Computed values

Compound  System  Functional  Remark  Isotropic ¹¹⁹Sn hyperfine coupling constant A_iso [MHz]  A_dip(¹¹⁹Sn) (A∥ = A_iso + 2A_dip) [MHz]
rutile stannic oxide  vacancy–H defect pair (v_Sn–H_i), charge -2, spin 1/2, about C1 symmetry, nucleus: Sn with 6 O at 2.06 to 2.08 Å, 3.58 Å from the atom with the most spin  HSE06  the isotropic part lacks core polarization  20.8  -0.81